Simulation summary

Crystal; Case; Theory; Remark; Result
S at the Σ13 symmetric tilt grain boundary of hcp Ru with boundary plane (31-40) and tilt axis [0001]; most stable site, solute coverage of 1 atom per 0.83 nm²; r²SCAN; -; "shortest S-Ru distance from the solute 2.35 Å; Bader charge of the S solute -0.65 e; Voronoi volume of the S solute 13.1 Å³"
sulfur at the coincidence interface joining Ru(0001) to a graphene bilayer; minimum-energy site, area per solute 0.82 nm², surface cells matched 13:16, θ = 13.9°, ε_graphene = -1% and -1%; r2SCAN+rVV10; an idealized interface, with no sites tried inside the graphene; "shortest S-Ru distance from the solute 2.37 Å; shortest S-C distance from the solute 3.21 Å; Bader charge of the S solute -0.59 e; Voronoi volume of the S solute 14.8 Å³"